r2SCAN gives Pb on the In site (site 2 of 3) in Cu₆In₆La (space group C2/m) (site fraction 1/12) a substitution energy E_sub of 0.7 eV.
r2SCAN+D3(BJ) gives K on the Sr site in Bi₂O₄Sr (space group C2/m) (site fraction 1/4) a substitution energy E_sub of 5.0 eV.
r2SCAN predicts that Si on the Ga site (site 3 of 4) in Al₃Ga₄N₅P₂ (space group Cm) (site fraction 1/8) has a substitution energy E_sub of 0.3 eV.
PET-MAD-S 1.6 (machine-learned potential) predicts that Ag on the Na site in K₂Na₂SeTe (space group P4mm) (site fraction 1/8) has a substitution energy E_sub of 1.5 eV.
PBEsol gives Si on the Sb site in CaFe₄Sb₁₂ (space group Im3̄) (site fraction 1/24) a substitution energy E_sub of 0.7 eV.
AM05 predicts that Se substituting for N (site 2 of 2) in AuAgC4N4 (space group P2/c) (1 in 16) (remark: doubtful: it includes the strain energy of another functional's geometry) has a substitution energy E_sub of 2.0 eV.
r2SCAN predicts that Pd on the Cu site in Cu₂La₃Zn₇ (space group C2/m) (site fraction 1/6) (remark: doubtful: it includes the strain energy of another functional's geometry) has a substitution energy E_sub of -1.0 eV.
PBEsol predicts that Cd on the Ag site in AgAl₃Ba₂Zn₄ (space group P4̄m2) (site fraction 1/4) has a substitution energy E_sub of 0.0 eV.
HSE06 gives Bi substituting for Ge (site 3 of 3) in Sr2PtCu3Ge4 (space group C222) (1 in 12) (remark: doubtful) a substitution energy E_sub of 0.1 eV.
PET-OMat-S (machine-learned potential) gives Bi substituting for Ti (6-fold site) in LiScTi2O6 (space group R3) (1 in 8) a substitution energy E_sub of 7.0 eV.
PBEsol gives In on the Mg site in BiCLa₂Mg (space group P4/mmm) (site fraction 1/6) a substitution energy E_sub of 0.5 eV.
r2SCAN+SOC predicts that Ti on the Zr site in Cu₄Mg₃Zr (space group R3̄m) (site fraction 1/4) (remark: doubtful: it includes the strain energy of another functional's geometry) has a substitution energy E_sub of 0.3 eV.